Relaxed structures from a DFT study of As on Se's site at the Se core of the 30° Shockley partial in ZnSe (F-43m)

They can include metastable forms and reference structures, such as a clean host or a free molecule. Learned potentials proposed many of the starting structures, and made any amorphous part.

The defect in the dipole's cell (AsSe287Zn288, charge +1), relaxed in r2SCAN:
576
Lattice="21.4935 -19.6491 0.9503 20.2659 19.6491 -1.1305 0 0 16.0278" pbc="T T T"
Zn 27.238 10.251 -0.555
Se 11.007 9.392 -0.508
Se 27.232 12.677 -0.536
Se 15.711 6.135 -0.352
Zn 24.962 6.973 -0.42
Se 17.993 9.399 -0.374
Se 24.938 9.41 -0.449
Zn 13.331 10.198 -0.422
Zn 20.307 10.218 -0.383
Se 13.348 12.671 -0.429
Se 20.306 12.67 -0.372
Zn 15.679 13.474 -0.366
Zn 22.622 13.502 -0.42
Se 22.651 15.948 -0.364
Zn 15.783 3.678 -0.261
Zn 22.734 3.689 -0.258
Se 22.671 6.133 -0.347
Zn 18.023 6.944 -0.332
Zn 18.06 16.768 -0.287
Se 20.447 2.858 -0.224
Se 25.246 -0.427 -0.057
Zn 13.697 0.416 -0.058
Zn 20.608 0.411 -0.065
Zn 27.49 0.465 -0.087
Se 11.433 -0.417 0.017
Se 18.319 -0.407 -0.042
Se 16.147 -3.67 0.142
Se 23.114 -3.684 0.107
Zn 18.445 -2.857 0.091
Zn 25.424 -2.886 0.135
Se 30.197 -3.627 0.24
Zn 11.505 -2.862 0.206
Se 27.862 -6.954 0.27
Zn 30.18 -6.13 0.341
Zn 9.283 -6.169 0.427
Se 9.25 -3.757 0.389
Zn 32.547 -2.91 0.572
Se 37.218 -3.711 0.65
Zn 4.702 -2.833 0.669
Se 4.785 -0.39 0.734
Se 32.763 -0.413 0.843
Se 39.671 -0.419 0.799
Zn 37.399 0.427 0.847
Zn 2.53 0.427 0.883
Se 37.583 2.875 1.047
Zn 5.159 3.635 1.215
Zn 33.084 3.801 1.191
Se 33.07 6.217 1.253
Zn 30.739 0.673 1.401
Se 30.756 3.038 1.445
Zn 28.416 7.036 1.441
Se 28.409 9.46 1.44
Zn 7.522 6.898 1.457
Zn 26.071 13.508 1.475
Se 9.953 2.82 1.571
Se 12.205 6.126 1.582
Se 26.137 6.161 1.58
Zn 14.524 6.935 1.64
Se 14.506 9.399 1.589
Se 21.468 9.4 1.618
Zn 16.827 10.208 1.627
Zn 23.773 10.231 1.56
Se 16.838 12.668 1.635
Se 23.764 12.672 1.574
Zn 19.162 13.489 1.638
Zn 12.257 3.66 1.67
Zn 26.165 3.728 1.662
Se 19.196 6.13 1.679
Zn 21.499 6.953 1.655
Se 19.206 15.945 1.702
Zn 21.534 16.784 1.657
Se 8.035 -0.551 1.76
Se 16.966 2.864 1.764
Se 23.904 2.858 1.754
Zn 19.267 3.679 1.768
Se 28.708 -0.408 1.942
Zn 17.126 0.416 1.942
Zn 24.063 0.414 1.928
Se 14.835 -0.4 1.983
Se 21.782 -0.418 1.951
Zn 10.2 0.38 2.004
Se 24.275 -16.77 2.109
Zn 19.645 -15.938 2.131
Se 19.62 -3.676 2.102
Zn 21.925 -2.871 2.096
Zn 14.955 -2.847 2.131
Se 19.705 -13.486 2.205
Zn 22.032 -12.671 2.203
Se 22.044 -10.214 2.219
Zn 17.414 -9.379 2.24
Se 24.355 -6.951 2.207
Se 17.376 -6.934 2.216
Zn 19.687 -6.127 2.182
Se 12.661 -3.665 2.233
Se 26.636 -3.68 2.16
Zn 28.957 -2.896 2.201
Se 26.678 -13.536 2.259
Zn 15.124 -12.625 2.278
Se 15.099 -10.19 2.306
Zn 24.369 -9.417 2.25
Zn 26.674 -6.157 2.259
Zn 12.723 -6.105 2.303
Se 29.022 -10.266 2.354
Zn 10.452 -9.367 2.441
Zn 31.337 -9.436 2.431
Se 31.348 -6.949 2.365
Zn 8.101 -2.846 2.405
Se 10.423 -6.936 2.453
Zn 33.683 -6.172 2.521
Se 33.727 -3.691 2.578
Se 5.804 -3.712 2.654
Zn 36.081 -2.895 2.659
Se 36.229 -0.428 2.837
Zn 6.085 0.385 2.783
Zn 40.87 0.425 2.799
Se 1.393 -0.407 2.904
Zn 33.986 0.468 2.868
Zn 36.481 3.727 3.063
Se 6.334 2.828 3.237
Se 34.156 2.893 3.17
Zn 31.911 7.042 3.267
Se 29.595 6.242 3.431
Zn 8.699 3.583 3.51
Zn 29.557 3.834 3.462
Se 8.69 6.074 3.485
Se 11.009 9.392 3.499
Zn 27.238 10.269 3.453
Se 27.221 12.7 3.473
Zn 11.008 6.91 3.569
Zn 24.962 6.981 3.586
Se 17.993 9.397 3.634
Se 24.939 9.419 3.558
Zn 13.333 10.199 3.585
Zn 20.307 10.22 3.624
Se 13.352 12.672 3.578
Se 20.311 12.672 3.636
Zn 15.684 13.475 3.64
Zn 22.627 13.506 3.589
Se 22.661 15.954 3.65
Se 13.458 2.86 3.709
Se 27.339 2.892 3.669
Zn 15.769 3.671 3.749
Zn 22.732 3.69 3.749
Se 15.704 6.129 3.656
Se 22.671 6.135 3.66
Zn 18.017 6.941 3.675
Zn 18.074 16.769 3.716
Se 20.445 2.857 3.783
Se 25.248 -0.426 3.947
Zn 20.598 0.41 3.936
Zn 27.49 0.467 3.919
Se 18.306 -0.409 3.953
Zn 13.63 0.413 3.969
Se 20.786 -16.771 4.121
Zn 23.127 -15.952 4.114
Se 16.132 -3.669 4.136
Se 23.117 -3.686 4.112
Zn 18.433 -2.858 4.092
Zn 25.426 -2.885 4.141
Se 11.339 -0.408 4.06
Se 23.184 -13.492 4.201
Zn 18.57 -12.658 4.215
Se 18.568 -10.209 4.237
Zn 20.886 -9.399 4.221
Se 20.86 -6.944 4.188
Zn 16.202 -6.114 4.216
Zn 23.175 -6.146 4.201
Se 30.197 -3.627 4.247
Zn 11.48 -2.849 4.235
Se 16.249 -13.479 4.267
Zn 25.52 -12.699 4.251
Se 25.535 -10.23 4.26
Zn 13.935 -9.365 4.313
Zn 27.863 -9.437 4.343
Se 27.862 -6.953 4.278
Se 13.895 -6.927 4.298
Zn 30.181 -6.13 4.349
Se 11.623 -10.18 4.426
Zn 9.25 -6.087 4.459
Se 9.188 -3.65 4.456
Zn 32.547 -2.91 4.579
Se 37.228 -3.709 4.656
Zn 4.72 -2.861 4.691
Se 4.878 -0.407 4.785
Se 32.761 -0.413 4.847
Se 39.698 -0.418 4.791
Zn 37.419 0.425 4.847
Zn 2.591 0.423 4.903
Se 37.591 2.873 5.053
Zn 5.144 3.67 5.214
Zn 33.085 3.799 5.191
Se 33.071 6.214 5.245
Zn 30.736 0.673 5.404
Se 30.756 3.038 5.448
Zn 28.416 7.038 5.446
Se 28.408 9.462 5.443
Zn 7.524 6.899 5.471
Zn 26.07 13.502 5.498
Se 9.917 2.803 5.578
Se 12.195 6.11 5.592
Se 26.138 6.162 5.585
Zn 14.514 6.925 5.647
Se 14.502 9.391 5.596
Se 21.466 9.399 5.626
Zn 16.824 10.204 5.634
Zn 23.772 10.23 5.569
Se 16.838 12.665 5.642
Se 23.762 12.672 5.587
Zn 19.161 13.489 5.645
Zn 12.233 3.64 5.684
Zn 26.166 3.728 5.666
Se 19.192 6.128 5.685
Zn 21.496 6.952 5.661
Se 19.209 15.945 5.71
Zn 21.537 16.786 5.671
Se 16.96 2.861 5.77
Se 23.905 2.857 5.758
Zn 19.262 3.677 5.775
Se 21.784 -0.42 5.948
Se 28.707 -0.408 5.948
Zn 17.121 0.412 5.938
Zn 24.065 0.414 5.931
Se 14.829 -0.406 5.977
Zn 10.12 0.366 6.048
Se 24.28 -16.773 6.115
Zn 19.655 -15.942 6.134
Se 19.62 -3.678 6.099
Zn 14.95 -2.852 6.132
Zn 21.925 -2.872 6.098
Se 19.709 -13.489 6.211
Zn 22.036 -12.675 6.207
Se 22.045 -10.217 6.226
Zn 17.415 -9.381 6.241
Se 24.354 -6.953 6.214
Se 17.377 -6.937 6.213
Zn 19.687 -6.129 6.184
Se 12.655 -3.671 6.239
Se 26.636 -3.681 6.167
Zn 28.956 -2.896 6.208
Se 26.674 -13.512 6.263
Zn 15.125 -12.628 6.278
Se 15.101 -10.193 6.301
Zn 24.369 -9.419 6.257
Zn 26.673 -6.157 6.266
Zn 12.722 -6.11 6.305
Se 29.023 -10.265 6.364
Zn 10.45 -9.362 6.435
Zn 31.338 -9.437 6.439
Se 10.417 -6.929 6.444
Se 31.349 -6.95 6.372
Zn 33.684 -6.173 6.527
Zn 8.091 -2.839 6.532
Se 33.727 -3.692 6.583
Se 5.803 -3.716 6.691
Zn 36.081 -2.895 6.661
Se 36.228 -0.427 6.83
Zn 6.004 0.423 6.826
Zn 40.881 0.422 6.798
Se 1.411 -0.405 6.907
Zn 33.986 0.469 6.868
Se 8.155 -0.519 7.067
Zn 36.481 3.727 7.066
Se 6.285 2.861 7.242
Se 34.155 2.895 7.173
Zn 31.914 7.02 7.261
Se 29.594 6.234 7.433
Zn 8.663 3.555 7.521
Zn 29.556 3.827 7.466
Se 8.683 6.054 7.497
Se 11.005 9.381 7.507
Zn 27.238 10.253 7.462
Se 27.229 12.681 7.486
Zn 10.999 6.898 7.579
Zn 24.962 6.975 7.592
Se 17.988 9.394 7.64
Se 24.938 9.412 7.565
Zn 13.328 10.191 7.592
Zn 20.303 10.217 7.631
Se 13.348 12.665 7.585
Se 20.305 12.669 7.645
Zn 15.679 13.471 7.645
Zn 22.621 13.502 7.601
Se 13.456 2.845 7.716
Se 27.337 2.888 7.674
Se 15.699 6.125 7.663
Se 22.67 6.133 7.665
Zn 18.013 6.939 7.682
Se 22.652 15.951 7.668
Zn 18.062 16.768 7.718
Se 20.448 2.856 7.786
Zn 15.763 3.668 7.756
Zn 22.734 3.689 7.754
Se 18.323 -0.412 7.942
Zn 20.61 0.41 7.935
Zn 27.488 0.464 7.925
Se 25.245 -0.428 7.953
Zn 13.681 0.396 7.996
Se 20.787 -16.773 8.13
Zn 23.127 -15.956 8.124
Se 16.145 -3.678 8.127
Se 23.114 -3.686 8.117
Zn 18.442 -2.86 8.091
Zn 25.424 -2.886 8.147
Se 11.415 -0.426 8.111
Se 23.183 -13.495 8.209
Zn 18.569 -12.658 8.219
Se 18.565 -10.208 8.242
Zn 20.884 -9.399 8.227
Se 20.857 -6.944 8.194
Zn 16.209 -6.122 8.215
Zn 23.173 -6.146 8.207
Se 16.247 -13.478 8.271
Zn 25.517 -12.699 8.264
Se 25.533 -10.229 8.27
Zn 13.94 -9.38 8.312
Se 27.861 -6.952 8.286
Se 13.905 -6.944 8.288
Se 30.197 -3.627 8.254
Zn 11.508 -2.859 8.268
Se 11.63 -10.206 8.406
Zn 27.861 -9.435 8.352
Zn 30.18 -6.13 8.355
Zn 9.277 -6.152 8.492
Se 9.236 -3.732 8.531
Zn 32.548 -2.909 8.584
Se 37.219 -3.713 8.661
Zn 4.707 -2.855 8.72
Se 39.678 -0.419 8.777
Zn 37.403 0.427 8.844
Se 4.82 -0.401 8.854
Se 32.762 -0.412 8.851
Zn 2.542 0.422 8.951
Se 37.585 2.875 9.059
Zn 5.125 3.668 9.246
Zn 33.084 3.797 9.197
Se 33.068 6.212 9.252
Zn 30.736 0.67 9.409
Se 28.409 9.439 9.449
Se 30.755 3.035 9.454
Zn 7.518 6.897 9.477
Zn 28.414 7.018 9.452
Zn 26.069 13.477 9.505
Se 9.891 2.742 9.596
Se 12.184 6.084 9.599
Se 26.134 6.153 9.591
Se 14.495 9.38 9.603
Se 21.464 9.396 9.632
Zn 16.816 10.196 9.641
Zn 23.77 10.221 9.575
Se 16.827 12.658 9.649
Se 23.758 12.662 9.595
Zn 12.217 3.607 9.688
Zn 26.164 3.72 9.673
Se 19.195 6.13 9.69
Zn 14.503 6.912 9.655
Zn 21.498 6.95 9.667
Zn 19.149 13.482 9.652
Se 19.184 15.938 9.716
Zn 21.507 16.778 9.68
Se 16.975 2.863 9.771
Se 23.903 2.854 9.765
Zn 19.273 3.681 9.778
Zn 17.183 0.418 9.941
Zn 24.063 0.411 9.938
Se 14.913 -0.42 9.971
Se 21.782 -0.42 9.957
Se 28.706 -0.409 9.954
Se 24.261 -16.772 10.136
Zn 19.649 -15.938 10.138
Se 19.62 -3.677 10.106
Zn 14.993 -2.866 10.137
Zn 21.925 -2.872 10.105
Zn 10.196 0.33 10.134
Se 19.704 -13.486 10.216
Zn 22.032 -12.673 10.212
Se 22.042 -10.215 10.233
Zn 17.412 -9.382 10.248
Se 24.352 -6.952 10.222
Se 17.375 -6.936 10.221
Zn 19.685 -6.128 10.192
Se 12.715 -3.714 10.232
Se 26.634 -3.681 10.174
Zn 28.955 -2.897 10.214
Se 26.668 -13.515 10.28
Zn 15.122 -12.63 10.285
Se 15.097 -10.194 10.31
Zn 24.367 -9.419 10.267
Zn 26.671 -6.157 10.274
Zn 12.751 -6.149 10.308
Se 29.02 -10.267 10.37
Zn 10.47 -9.444 10.431
Zn 31.335 -9.438 10.444
Se 10.468 -7.027 10.432
Se 31.347 -6.951 10.378
Zn 33.681 -6.174 10.532
Se 33.724 -3.693 10.589
Zn 8.119 -2.997 10.602
Se 5.793 -3.738 10.707
Zn 36.076 -2.894 10.667
Se 36.225 -0.426 10.835
Zn 40.815 0.43 10.799
Se 1.324 -0.412 10.911
Zn 5.86 0.409 10.926
Zn 33.983 0.47 10.876
Zn 36.476 3.73 11.074
Se 34.151 2.896 11.183
Se 8.063 -0.598 11.29
Se 6.296 2.834 11.256
Zn 31.917 7.01 11.278
Se 29.594 6.228 11.443
Zn 8.692 3.561 11.549
Zn 29.556 3.822 11.475
Se 8.681 6.055 11.5
Se 11.004 9.382 11.511
Zn 27.234 10.23 11.467
Se 27.229 12.655 11.489
Zn 11 6.9 11.582
Zn 24.96 6.966 11.6
Se 17.987 9.394 11.647
Se 24.933 9.401 11.571
Zn 13.327 10.192 11.597
Zn 20.301 10.211 11.637
Se 13.345 12.666 11.591
Zn 22.609 13.486 11.608
Se 13.48 2.852 11.714
Se 27.336 2.885 11.683
Se 15.706 6.13 11.668
Se 22.669 6.13 11.672
Zn 18.019 6.94 11.687
Se 20.295 12.661 11.651
Zn 15.675 13.471 11.652
Se 22.619 15.931 11.669
Zn 18.053 16.769 11.729
Se 20.449 2.857 11.795
Zn 15.784 3.676 11.755
Zn 22.735 3.686 11.762
Zn 27.488 0.462 11.933
Se 11.544 -0.466 12.047
Se 18.333 -0.409 11.967
Se 25.243 -0.428 11.962
Zn 13.779 0.416 11.959
Zn 20.618 0.41 11.951
Se 20.769 -16.769 12.139
Zn 23.111 -15.945 12.14
Se 23.112 -3.685 12.126
Zn 18.452 -2.859 12.105
Se 23.176 -13.488 12.217
Zn 18.565 -12.656 12.226
Zn 20.881 -9.398 12.234
Se 20.854 -6.942 12.202
Zn 16.214 -6.123 12.23
Zn 23.171 -6.145 12.215
Se 16.157 -3.678 12.15
Zn 11.566 -2.911 12.244
Zn 25.422 -2.887 12.155
Se 16.243 -13.476 12.28
Zn 25.514 -12.701 12.282
Se 18.562 -10.206 12.251
Se 25.532 -10.231 12.279
Zn 13.94 -9.386 12.327
Se 27.86 -6.954 12.292
Se 13.912 -6.949 12.313
Se 30.196 -3.627 12.261
Se 11.633 -10.218 12.434
Zn 27.86 -9.437 12.359
Zn 30.179 -6.13 12.362
Zn 9.308 -6.301 12.459
Se 9.349 -3.903 12.468
Zn 32.547 -2.909 12.592
Se 37.212 -3.713 12.669
Zn 4.666 -2.879 12.732
Se 39.661 -0.418 12.799
Se 4.642 -0.433 12.853
Se 32.764 -0.412 12.861
Zn 2.416 0.447 12.948
Zn 37.39 0.428 12.857
Se 37.578 2.876 13.068
Zn 33.083 3.798 13.21
Zn 5.141 3.643 13.268
Se 33.068 6.213 13.273
Zn 30.737 0.67 13.42
Se 30.755 3.035 13.465
Zn 7.519 6.892 13.485
Zn 28.415 7.019 13.462
Se 28.41 9.439 13.46
Zn 26.068 13.486 13.506
Se 9.976 2.819 13.586
Se 12.209 6.129 13.602
Se 26.135 6.153 13.6
Se 14.504 9.399 13.61
Se 21.464 9.395 13.639
Zn 16.825 10.205 13.648
Zn 23.77 10.22 13.582
Se 23.759 12.659 13.596
Zn 12.274 3.666 13.69
Zn 26.165 3.72 13.682
Se 19.196 6.13 13.698
Zn 14.527 6.937 13.661
Zn 21.499 6.949 13.675
Se 16.83 12.664 13.656
Zn 19.151 13.484 13.661
Se 19.181 15.938 13.724
Zn 21.503 16.775 13.687
As 8.141 -0.598 13.82
Se 16.975 2.866 13.78
Se 23.903 2.854 13.775
Zn 19.273 3.681 13.786
Zn 24.065 0.412 13.95
Se 14.894 -0.409 13.998
Se 21.783 -0.419 13.973
Se 28.706 -0.409 13.962
Zn 10.312 0.372 13.993
Zn 17.171 0.42 13.961
Se 24.253 -16.766 14.142
Zn 19.639 -15.935 14.15
Se 19.621 -3.676 14.123
Zn 21.926 -2.871 14.117
Se 19.701 -13.483 14.225
Zn 22.028 -12.67 14.223
Se 22.041 -10.212 14.24
Se 24.352 -6.951 14.229
Se 17.376 -6.935 14.238
Zn 19.686 -6.127 14.203
Se 26.634 -3.68 14.181
Zn 14.994 -2.856 14.152
Zn 28.955 -2.897 14.222
Se 26.67 -13.533 14.288
Zn 15.122 -12.628 14.298
Se 15.097 -10.192 14.327
Zn 17.412 -9.38 14.26
Zn 24.366 -9.417 14.275
Zn 26.672 -6.157 14.28
Zn 12.746 -6.137 14.323
Se 12.715 -3.7 14.262
Se 29.02 -10.271 14.376
Se 31.347 -6.952 14.385
Zn 8.143 -2.941 14.391
Zn 10.47 -9.437 14.461
Zn 31.335 -9.439 14.45
Se 10.466 -7.02 14.472
Zn 33.681 -6.174 14.54
Se 33.723 -3.693 14.598
Se 5.814 -3.74 14.686
Zn 36.076 -2.894 14.678
Zn 6.076 0.352 14.753
Zn 40.802 0.432 14.824
Se 1.304 -0.416 14.941
Se 36.226 -0.426 14.854
Zn 33.984 0.469 14.889
Zn 36.476 3.73 15.085
Se 34.151 2.895 15.194
Se 6.343 2.805 15.257
Zn 31.915 7.024 15.296
Zn 8.711 3.562 15.531
Zn 29.557 3.827 15.485
Se 8.692 6.062 15.504
Se 29.595 6.234 15.455
Zn 11.007 6.91 15.588
Se 13.479 2.864 15.725
Se 27.338 2.888 15.692
Se 20.768 -16.767 16.146
Zn 23.111 -15.944 16.148
Se 23.177 -13.487 16.225
Zn 18.566 -12.656 16.237
Zn 20.883 -9.397 16.243
Se 20.857 -6.942 16.211
Zn 16.207 -6.116 16.243
Zn 23.173 -6.144 16.223
Se 16.245 -13.476 16.29
Zn 25.518 -12.705 16.285
Se 18.564 -10.206 16.26
Se 25.534 -10.234 16.284
Zn 13.938 -9.373 16.341
Se 13.903 -6.936 16.332
Zn 27.861 -9.437 16.364
Se 11.63 -10.201 16.464
